With r²SCAN, we obtain for the Ru-O complex (substitutional Ru and off-center substitutional O on two Ni sites) in nickel monoaluminide (Pm-3m) (CsCl-type, supercell with 108 lattice sites, 3.25 Å apart after relaxation, sites 2.86 Å apart in the perfect lattice, 2 host neighbours in common, O next to 4 Al and 1 Ni atoms) a shortest O-Al distance of 1.94 Å and a displacement of O off the lattice site of 1.21 Å.